diamond (carbon), Ru_C defect, charge +1, spin 1/2, about D2d symmetry, nucleus: C with 3 C at 1.51 to 1.52 Å and 1 Ru at 1.82 Å, 1.82 Å from the atom with the most spin, mean of 4 alike / r2SCAN on HSE06 geometries (remark: not a gapped ground state in this method; in a test radical the isotropic part was over 25% off the all-electron value) / A_iso(¹³C) -7.40 MHz / dipolar ¹³C hyperfine coupling constant T (A∥ = a_iso + 2T) 0.90 MHz
h-boron nitride, nearest-neighbor C_N–C_N pair, at the measured lattice, charge +1, spin 1/2, about C2v symmetry, nucleus: C with 3 B at 1.51 to 1.54 Å, part of the defect and with the most spin, mean of 2 alike / HSE06 / A_iso(¹³C) 13.2 MHz / dipolar ¹³C hyperfine coupling constant T (A∥ = a_iso + 2T) 23.9 MHz / N↑ − N↓ in the atom's Voronoi cell 0.274 electrons / integrated s spin density inside the atomic PAW sphere 0.007 electrons / p-projected spin magnetization within the atom's PAW sphere 0.133 electrons
4H-SiC (P63mc), interstitial Rh, 4H polytype, charge +2, spin 1/2, about Cs symmetry, nucleus: C with 4 Si at 1.88 to 1.99 Å and 1 Rh at 2.32 Å, 2.32 Å from the atom with the most spin / PBEsol on HSE06 geometries / A_iso(¹³C) 46.4 MHz / dipolar ¹³C hyperfine coupling constant T (A∥ = a_iso + 2T) 10.3 MHz / N↑ − N↓ in the atom's Voronoi cell 0.110 electrons
sapphire (aluminium oxide), nearest-neighbor Ca_Al–C_Al pair, charge +1, spin 1/2, about C1 symmetry, nucleus: C with 3 O at 1.28 to 1.30 Å, part of the defect, 2.71 Å from the atom with the most spin / PBEsol on HSE06 geometries (remark: a lower, rearranged state exists) / A_iso(¹³C) 0.01 MHz / dipolar ¹³C hyperfine coupling constant T (A∥ = a_iso + 2T) 0.63 MHz / N↑ − N↓ in the atom's Voronoi cell 0.000 electrons
monoclinic zirconium oxide, nearest-neighbor Cl_O–C_O pair, charge -2, spin 1/2, on the O site with 4 Zr at a mean 2.21 Å and the O site with 3 Zr at a mean 2.09 Å, about C1 symmetry, nucleus: C with 4 Zr at 2.13 to 2.21 Å, part of the defect, 4.83 Å from the atom with the most spin / PBEsol on HSE06 geometries / A_iso(¹³C) -0.26 MHz / dipolar ¹³C hyperfine coupling constant T (A∥ = a_iso + 2T) -0.09 MHz / N↑ − N↓ in the atom's Voronoi cell 0.000 electrons